Q: What does DFT-HSE06 give for ZnCd₅S₄Te₂ (space group P1, #1)?
A: The heat of formation is -0.71 eV/atom.

Q: What does HSEsol give for Ni₆In₂C (space group Fm-3m, #225)?
A: The electronic density of states near the Fermi level (within about 0.2 eV) is 0.445 states/eV per atom.

Q: What does DFT-PBEsol give for TiTaNb₂W₄ (space group C2/m, #12)?
A: The Debye temperature from elastic wave velocities is 287.2 K.

Task: estimate the DFT-PBEsol result for δ′-NbN (ε_biax = +1% in the (11-20) plane).
Answer: electronic density of states near the Fermi level (within about 0.2 eV) 0.206 states/eV per atom, average Fermi velocity 4.515 10⁵ m/s, total energy per atom referenced to zero strain 4.438 meV/atom and average in-plane stress (tensile positive) 6.706 GPa

Task: estimate the vdW-DF-C09 result for SrBi2O4 (space group C2/m).
Answer: cell volume per atom 17.5 Å³/atom

Task: estimate the DFT-PBEsol result for Sc₃GaAlN₅ (space group R3m, #160) (-3% [0001] uniaxial strain).
Answer: lowest zone-center optical phonon frequency (negative if imaginary) 67.29 cm⁻¹, mean electronic dielectric constant ε_∞ 6.445, orientationally averaged refractive index in the long-wavelength limit 2.539 and Δn (n_e − n_o) -0.047

Q: What does PET-MAD-S 1.6 (machine-learned potential) give for Ruddlesden-Popper K₃Zn₂F₇ ((100) in-plane biaxial strain of +2.4%, no out-of-plane cell relaxation)?
A: The total energy per atom referenced to zero strain is 6.893 meV/atom and the average in-plane stress (tensile positive) is 2.950 GPa.

Task: estimate the r2SCAN+SOC result for Pb4SSe3 (space group Pmmm).
Answer: heat of formation -0.56 eV/atom

Task: estimate the HSE12+SOC result for Nb₂WCN₂ (space group Amm2, #38) ([010], [001] shear strain component = +1.5%).
Answer: electronic density of states near the Fermi level (within about 0.2 eV) 0.049 states/eV per atom, total energy per atom referenced to zero strain 1.775 meV/atom and shearing stress 3.594 GPa

Q: What does DFT-HSE06 give for Fe₃GaSi₂ (space group P6/mmm, #191) (ε_biax = -0.8% in the (0001) plane)?
A: The electronic density of states near the Fermi level (within about 0.4 eV) is 0.268 states/eV per atom, the maximum zone-centre phonon frequency ω_max of the modelled cell is 436.9 cm⁻¹, the maximum local spin moment is 2.589 μ_B, the total energy per atom referenced to zero strain is 1.854 meV/atom and the average in-plane stress (tensile positive) is -2.768 GPa.

Task: estimate the DFT (LDA) result for YAl (space group Cmcm).
Answer: cell volume per atom 23.1 Å³/atom

Task: estimate the PET-OMat-S (machine-learned potential) result for BaRhIrSi₂ (space group I-4m2, #119).
Answer: bulk modulus 68 GPa

Task: estimate the DFT-PBEsol result for EuIr3B2 (space group P6/mmm).
Answer: bulk modulus 251 GPa

Task: estimate the r2SCAN+D4 result for MgSiO3 post-perovskite (space group Cmcm).
Answer: ε_s 13.7
When MgSiO3 (enstatite, Pbca) is measured, the static permittivity is 8 (typical rounded value, at MHz to GHz).

Q: What does r2SCAN+D3(BJ)-ATM give for In₄Al₃P₆As (space group Cm, #8) (remark: doubtful)?
A: The effective mass of electrons is 0.14 m0.

Task: estimate the RPA@r2SCAN result for HgPAs (space group R3m, #160) (remark: doubtful: it includes the strain energy of another functional's geometry).
Answer: heat of formation 0.04 eV/atom

Q: What does DFT-HSE06 give for SrTe₃ (space group P4/mbm, #127) (remark: doubtful: the cell's symmetry or starting geometry may have kept it from a lower structure)?
A: The ρ_calc is 6.017 g/cm3, the mean nearest-neighbor separation is 3.139 Å, the a-axis lattice constant is 7.918 Å, the c lattice constant is 4.141 Å and the d_avg (Te site to first-shell neighbours) is 3.006 Å.

Task: estimate the PET-OMAD-S (machine-learned potential) result for Sc₂GaAl₂N₅ (space group R3m, #160).
Answer: cell volume per atom 9.7 Å³/atom

Q: What does DFT-PBEsol give for Mg₂Sb₂O₇ (space group C2/m, #12)?
A: The bulk modulus is 90 GPa.

Task: estimate the DFT-HSE06 result for Ga2AlP3 (space group I-4m2) (at 4.5 GPa).
Answer: calculated minimum direct band gap 2.488 eV

Q: What does DFT (LDA) give for Sn₂HgO₂Cl₂ (space group C2/m, #12)?
A: The effective mass of electrons is 0.54 m0.

Q: What does DFT-HSE06 give for Mg₅HgO₆ (space group P-3m1, #164) (remark: doubtful: it includes the strain energy of another functional's geometry)?
A: The heat of formation is -2.29 eV/atom.

Task: estimate the revTPSS result for Ba3Sn2S7 (space group I4/mmm).
Answer: electronic density of states near the Fermi level (within about 0.4 eV) 0.339 states/eV per atom

Task: estimate the DFT-PBEsol result for YTi₂N₃ (space group P-3m1, #164).
Answer: bulk modulus 246 GPa

Q: What does PET-OMat-S (machine-learned potential) give for IrRh2Ga3 (space group P4/mmm) (remark: without LO-TO splitting)?
A: The ω_max(Γ) is 233 cm⁻¹.

Task: estimate the DFT-PBEsol result for HfNbCr₄ (space group F-43m, #216).
Answer: polycrystalline Poisson's ratio ν (Hill average) 0.339, polycrystalline P-wave velocity 5.931 km/s, shear sound speed (polycrystalline) 2.931 km/s and Debye temperature from elastic wave velocities 407.4 K

Task: estimate the DFT-PBEsol result for CsRb₂At₃ (space group P-3m1, #164).
Answer: cell volume per atom 54.4 Å³/atom

Task: estimate the DFT-r2SCAN result for InGaAl₂N₄ (space group R-3m, #166) (ε_biax = +2% in the (0001) plane).
Answer: ε_⊥ (normal to the (0001) plane) -0.610 %

Task: estimate the DFT-r2SCAN result for YZrIr₂Ga (space group F222, #22).
Answer: electronic density of states near the Fermi level (within about 0.4 eV) 0.644 states/eV per atom and maximum zone-centre phonon frequency ω_max of the modelled cell 265.9 cm⁻¹

Q: What does PET-OMat-S (machine-learned potential) give for Y₃SeP₂ (space group Immm, #71)?
A: The modulus of rigidity (Hill average) is 54.19 GPa, the E_VRH is 133.2 GPa, the polycrystalline Poisson's ratio ν (Hill average) is 0.229, the polycrystalline P-wave velocity is 5.628 km/s, the shear sound speed (polycrystalline) is 3.336 km/s and the Debye temperature from elastic wave velocities is 385.8 K.

Task: estimate the PET-OMat-S (machine-learned potential) result for Ta₅Cu (space group C2/m, #12).
Answer: heat of formation 0.07 eV/atom

Q: What does DFT (LDA) give for MgZrIrAl (space group F-43m, #216)?
A: The orientationally averaged effective hole mass (harmonic average) is 0.609 m0, the modulus of rigidity (Hill average) is 66.56 GPa, the E_VRH is 175.1 GPa, the C11 is 202.8 GPa and the C12 is 135.9 GPa.